InGaZnO4 with an amorphous structure, O atom (bonded to 2 In and 1 Ga; to 3 In and 1 Ga without the defect; 2.91 Å from the defect) at interstitial H (charge -1; as a hydroxyl; nearest metals Zn at 2.4 Å, Ga at 2.6 Å, In at 2.6 Å, In at 2.9 Å and Zn at 3.2 Å)
functional: LAK on r2SCAN geometries
remark: such values missed their lab check; a learned potential made the glass; it may ionize in a larger cell; metals trap two of the electrons, and in HSE06 such forms are almost never as stable as charge +1; includes a lasting rearrangement of the glass
electric quadrupole coupling constant C_Q of the O-17 nucleus: 4.01 MHz